DFT results

compound & space group & system & method & calculated band gap [eV] \\
\hline
orthorhombic intermetallic Zr$_2$Fe$_2$Al & Immm, #71 & -1.5% [100] uniaxial strain & revTPSS & 0.00 \\